Calculated properties

1. GaAs, As_{Ga}-Sn_{Ga} associate, charge 0, spin 1/2, about Cs symmetry, nucleus: As with 3 As at 2.51 Å, part of the defect and with the most spin: PBEsol on HSE06 geometries ⁷⁵As nuclear quadrupole coupling constant -160 MHz, local spin population from Voronoi analysis 0.300 electrons
2. wurtzite GaN (P63mc), As on N's site next to Mn on Ga's site, charge -1, spin 5/2, about C3v symmetry, nucleus: As with 3 Ga at 2.25 Å and 1 Mn at 2.35 Å, part of the defect, 2.35 Å from the atom with the most spin: r²SCAN on HSE06 geometries ⁷⁵As nuclear quadrupole coupling constant -41.5 MHz, local spin population from Voronoi analysis 0.060 electrons